First-principles data

MgZn2Al2 in I4/mmm, (100) surface, 5.8 Å film by HSEsol → work function 4.2 eV
CoNi3Cu3 in R3m, (11-20) surface, 6.2 Å film by r²SCAN → work function 4.4 eV